Calculated properties

formula & functional & remark & activation enthalpy ΔH‡ at 298 K for the singlet pathway from isolated reactants [kJ/mol] \\
\hline
gas-phase reaction SiBr3OCH3 + CH3OH → SiBr2(OCH3)2 + HBr & ωB97M-V//ωB97X-D3(BJ) & this method missed its lab check on activation energies & 47.1 \\
the gas-phase silylation Ta(CH3O)5 + SiH4 → Ta(CH3O)4(SiH3) + CH3OH & ωB97M-V//ωB97X-D3(BJ) & not checked against measurements & 131.8 \\